We ran hybrid DFT (HSE06) on substitutional Mn on the La site in hexagonal lanthanum oxide [P-3m1] (charge 0, spin 2, about C1 symmetry, nucleus: O with 3 La at 2.28 to 2.34 Å, 3.15 Å from the atom with the most spin) and found that its isotropic hyperfine parameter a for ¹⁷O is -1.57 MHz, its ¹⁷O anisotropic HFCC A_aniso (A∥ = A_iso + 2A_aniso) is -0.74 MHz, its ¹⁷O C_Q is 1.06 MHz, its EFG asymmetry parameter η is 0.88, its spin-up minus spin-down electron count in the atom's Voronoi cell is 0.014 electrons and its s-projected spin magnetization within the atom's PAW sphere is 0.001 electrons. We ran PBEsol on HSE06 geometries on substitutional Cl on the O site complexed with substitutional Li on the Ga site in beta-gallium oxide (charge 0, spin 1/2, on the Ga site with 4 O at a mean 1.84 Å and the O site with 3 Ga at a mean 1.91 Å, about C1 symmetry, nucleus: O with 1 Li at 1.88 Å and 2 Ga at 1.89 to 2.00 Å, with the most spin) and found that its isotropic hyperfine parameter a for ¹⁷O is -29.8 MHz, its ¹⁷O anisotropic HFCC A_aniso (A∥ = A_iso + 2A_aniso) is -86.3 MHz, its ¹⁷O C_Q is -6.65 MHz and its spin-up minus spin-down electron count in the atom's Voronoi cell is 0.568 electrons. When C on Al's site next to Ca on Al's site in alpha-Al2O3 [R-3c] (charge -3, spin 1/2, about C1 symmetry, nucleus: O with 1 C at 1.46 Å and 3 Al at 1.88 to 2.07 Å, 1.46 Å from the atom with the most spin) is calculated with hybrid DFT (HSE06), the isotropic hyperfine parameter a for ¹⁷O is -16.8 MHz, the ¹⁷O anisotropic HFCC A_aniso (A∥ = A_iso + 2A_aniso) is -9.18 MHz, the ¹⁷O C_Q is -6.26 MHz, the EFG asymmetry parameter η is 0.55, the spin-up minus spin-down electron count in the atom's Voronoi cell is 0.052 electrons and the s-projected spin magnetization within the atom's PAW sphere is 0.002 electrons. When substitutional Ga on the Sn site complexed with substitutional Sb on the Sn site in rutile tin dioxide (charge +1, spin 1/2, about Cs symmetry, nucleus: O with 1 Ga at 1.99 Å and 2 Sn at 2.07 Å, 2.8 Å from the atom with the most spin, mean of 2 alike) is calculated with PBEsol on HSE06 geometries, the isotropic hyperfine parameter a for ¹⁷O is -1.94 MHz, the ¹⁷O anisotropic HFCC A_aniso (A∥ = A_iso + 2A_aniso) is -8.66 MHz, the ¹⁷O C_Q is 5.71 MHz and the spin-up minus spin-down electron count in the atom's Voronoi cell is 0.056 electrons.